Calculated properties

Q: What does RPBE on rescaled r2SCAN geometries give for Ar bound to the Si vacancy in orthorhombic IrSi [#62] (Ar adjacent to 6 Ir and 2 Si) (remark: not checked against measurements; the small cell strains the interstitial, raising its energy)?
A: The interstitial Ar–vacancy binding energy without zero-point correction (positive = attractive) is 2.94 eV and the Ar–vacancy binding energy (relative to interstitial Ar, positive for attraction, with r2SCAN ZPE correction) is 2.94 eV.

Q: What does RPBE on rescaled r2SCAN geometries give for Ar bound to the Ir vacancy in cubic AlIr [#221] (Ar adjacent to 8 Al and 6 Ir) (remark: not checked against measurements; the real crystal is probably full of vacancies, unlike this ideal one; the small cell strains the interstitial, raising its energy)?
A: The interstitial Ar–vacancy binding energy without zero-point correction (positive = attractive) is 6.57 eV and the Ar–vacancy binding energy (relative to interstitial Ar, positive for attraction, with r2SCAN ZPE correction) is 6.59 eV.

Task: estimate the PBEsol on rescaled r2SCAN geometries result for Ar trapped at a vacancy of C in Ti2AlC [P63/mmc] (Ar next to 6 Ti) (remark: not checked against measurements).
Answer: interstitial Ar–vacancy binding energy without zero-point correction (positive = attractive) 0.65 eV and Ar–vacancy binding energy (relative to interstitial Ar, positive for attraction, with r2SCAN ZPE correction) 0.64 eV

Task: estimate the RPBE on rescaled r2SCAN geometries result for Ar bound to the W vacancy in hexagonal WC [#187] (Ar adjacent to 6 C and 7 W) (remark: not checked against measurements; the small cell strains the interstitial, raising its energy).
Answer: interstitial Ar–vacancy binding energy without zero-point correction (positive = attractive) 8.77 eV and Ar–vacancy binding energy (relative to interstitial Ar, positive for attraction, with r2SCAN ZPE correction) 8.79 eV